We ran DFT-r2SCAN on the ordered Zr0.75Ti0.25As (11-20) surface (space group P3m1) (3.7 Å film) and found that its mean nearest-neighbour distance is 2.585 Å, its distance between the top and bottom atomic planes of the slab is 2.533 Å and its smallest interatomic separation is 2.503 Å.

We ran DFT-r2SCAN on the (100) surface of AlBAs2 (space group P-4m2) (5.5 Å film) and found that its mean nearest-neighbour distance is 2.219 Å, its distance between the top and bottom atomic planes of the slab is 4.485 Å and its smallest interatomic separation is 2.031 Å.

When the (101) surface of Rh2Pt3 (space group I4/mmm) (8.1 Å film) is calculated with DFT-r2SCAN, the mean nearest-neighbour distance is 2.639 Å, the distance between the top and bottom atomic planes of the slab is 7.231 Å and the smallest interatomic separation is 2.573 Å.

When the ordered Ga0.6Al0.4As0.8Sb0.2 (010) surface (space group Cm) (4.1 Å film) is calculated with DFT-HSE06, the mean nearest-neighbour distance is 2.420 Å, the distance between the top and bottom atomic planes of the slab is 3.143 Å and the smallest interatomic separation is 2.393 Å.

We ran DFT-r2SCAN on the AgSn5 (100) surface (space group Cmmm) (10.0 Å film) and found that its mean nearest-neighbour distance is 2.960 Å, its distance between the top and bottom atomic planes of the slab is 8.259 Å and its smallest interatomic separation is 2.878 Å.

We ran r2SCAN+rVV10 on a 2D slab of ordered MoSe0.5Te1.5 (space group P2/m) (1 layer) and found that its mean nearest-neighbour distance is 2.625 Å, its vertical distance between the top and bottom atoms is 3.668 Å, its length of lattice vector a is 3.478 Å and its unit-cell parameter b is 6.020 Å.

We ran DFT-r2SCAN on the Ga2Rh2Sr (100) surface (space group P4/nmm) (8.7 Å film) and found that its mean nearest-neighbour distance is 2.580 Å, its distance between the top and bottom atomic planes of the slab is 6.991 Å and its smallest interatomic separation is 2.409 Å.

We ran DFT-HSE06 on the (11-20) surface of In2Al2PAs3 (space group P3m1) (4.1 Å film) and found that its mean nearest-neighbour distance is 2.430 Å, its distance between the top and bottom atomic planes of the slab is 2.854 Å and its smallest interatomic separation is 2.293 Å.

When a 2D slab of ordered Hf0.5Ti0.5Te2 (space group P2/m) (2 layers) is calculated with r2SCAN+D3(BJ), the mean nearest-neighbour distance is 2.803 Å, the vertical distance between the top and bottom atoms is 10.20 Å and the average spacing between adjacent layers is 6.704 Å.

We ran DFT-r2SCAN on the (100) surface of SrCrMn2F8 (space group Cmmm) (10.5 Å film) (remark: not the ground state) and found that its mean nearest-neighbour distance is 2.076 Å, its distance between the top and bottom atomic planes of the slab is 9.638 Å and its smallest interatomic separation is 1.927 Å.

We ran DFT-r2SCAN on the AlB2-type tantalum diboride (11-20) surface (9.3 Å film) and found that its mean nearest-neighbour distance is 1.983 Å, its distance between the top and bottom atomic planes of the slab is 7.758 Å and its smallest interatomic separation is 1.747 Å.

We ran DFT-HSE06 on the cadmium monosulfide (11-20) surface (space group R3m) (10.3 Å film) and found that its mean nearest-neighbour distance is 2.496 Å, its distance between the top and bottom atomic planes of the slab is 8.585 Å and its smallest interatomic separation is 2.443 Å.